SnGe₃Si₂N₈ in Pm, No. 6, uniaxially strained by +2.4% along [100] | PBE+D3(BJ) | effective mass of electrons: 0.31 m_0
Ga4Sb3P in P-43m | MACE-MPA-0 (machine-learned potential) | min. optical phonon freq. at Γ (imag. as negative): 59.96 1/cm
TaVNb₂O₁₀ in Cm, No. 8 | r²SCAN | theoretical direct gap Eg,dir: 1.357 eV
Si₄C₃Ge in Cm, No. 8, uniaxially strained by +2% along [001] | PBEsol | mean atomic volume: 13 Å³/atom
Au₂CuSn in P6̄m2, No. 187 | PBE | mean atomic volume: 20 Å³/atom
InGa₂N₃ in Cmc2₁, No. 36, uniaxially strained by -1.5% along [100] | PBE | theoretical direct gap Eg,dir: 0.882 eV
SiO₂ in P6₂22, No. 180, +3% strain along the [0001] axis, no transverse cell relaxation | r²SCAN | effective mass of electrons: 0.52 m_0; vs measured: SiO2 (amorphous): electron mass 0.5 m_e (film, tunnelling effective mass, thermally grown thin oxide, Fowler-Nordheim tunnelling)
PtSe₂, two-dimensional crystal, +1.5% in-plane biaxial strain | PET-OMat-S (machine-learned potential) | E_strain: 4.566 meV atom⁻¹ | avg. in-plane σ2D (tension > 0): 1.153 N/m
Al4TeSeS2 in P3m1 | PBE+D3(BJ) | bulk elastic modulus: 31 GPa
TaMoSe4 in P-6m2, -2.25% biaxial strain in the (0001) plane, other dimensions held | LDA+SOC | theoretical energy gap: 0.0 eV
ZnSiN2 in R-3m | PBEsol | bulk elastic modulus: 254 GPa
CaMg₅SnGeO₂ in Amm2, No. 38 | optB88-vdW | DOS within ~0.2 eV of EF: 0.122 states/eV per atom